Simulation summary

crystal, symmetry, theory, volume [Å³/atom]
Cr4 Ta5, "I4/mmm, #139", PBEsol, 14.8
Sb3Se2S2, C2/m, r2SCAN, 29.3